{"formula": "tetragonal Cs3WF8", "sg": "I-42m", "xc": "r2SCAN+U shifted to the HSE06 gap", "onset of direct absorption at 1 per μm [eV]": 6.70, "computed onset above band gap [eV]": 3.33, "onset of direct absorption at 10 per μm [eV]": 7.38, "direct absorption at 589 nm [per μm]": 0.00, "efficiency of an ideal solar cell 0.5 μm thick by direct absorption [%]": 0.0}